Computed values

Q: What does Boltzmann equation in r2SCAN+U give for NiC2O4 [P21/c]?
A: The relative contribution of phonon coherences to the lattice thermal conductivity at room temperature (BTE, r2SCAN+U) is 3.35 % and the average phonon linewidth-to-frequency ratio at room temperature from the Boltzmann transport equation with r2SCAN+U is 1.63 %.

Task: estimate the Boltzmann equation in r2SCAN+U result for PbVO3 [P4mm].
Answer: relative contribution of phonon coherences to the lattice thermal conductivity at room temperature (BTE, r2SCAN+U) 2.00 % and average phonon linewidth-to-frequency ratio at room temperature from the Boltzmann transport equation with r2SCAN+U 1.80 %

Q: What does Boltzmann equation in r2SCAN+U give for MgMo2O4 [Fd-3m]?
A: The relative contribution of phonon coherences to the lattice thermal conductivity at room temperature (BTE, r2SCAN+U) is 1.62 % and the average phonon linewidth-to-frequency ratio at room temperature from the Boltzmann transport equation with r2SCAN+U is 0.50 %.

Q: What does Boltzmann equation in r2SCAN+U+rVV10 give for Ni2(TeO3)Cl2 [P2_1/m]?
A: The relative contribution of phonon coherences to the lattice thermal conductivity at room temperature (BTE, r2SCAN+U) is 6.00 % and the average phonon linewidth-to-frequency ratio at room temperature from the Boltzmann transport equation with r2SCAN+U is 2.10 %.

Task: estimate the Boltzmann equation in r2SCAN+U result for Tm2CuO4 [P2_1/c].
Answer: relative contribution of phonon coherences to the lattice thermal conductivity at room temperature (BTE, r2SCAN+U) 4.29 % and average phonon linewidth-to-frequency ratio at room temperature from the Boltzmann transport equation with r2SCAN+U 1.74 %

Q: What does Boltzmann equation in r2SCAN+U give for Mn7(PO4)6 [P-1]?
A: The relative contribution of phonon coherences to the lattice thermal conductivity at room temperature (BTE, r2SCAN+U) is 49.00 % and the mean phonon Γ/ω (r2SCAN+U, 300 K) is 5.0 %.

Q: What does Boltzmann equation in r2SCAN+U give for GaCrTeO6 [P4_2nm]?
A: The relative contribution of phonon coherences to the lattice thermal conductivity at room temperature (BTE, r2SCAN+U) is 1.14 % and the mean phonon Γ/ω (r2SCAN+U, 300 K) is 0.8 %.

Task: estimate the Boltzmann equation in r2SCAN+U result for FeAl2O4 [I41/amd].
Answer: relative contribution of phonon coherences to the lattice thermal conductivity at room temperature (BTE, r2SCAN+U) 4.00 % and average phonon linewidth-to-frequency ratio at room temperature from the Boltzmann transport equation with r2SCAN+U 1.30 %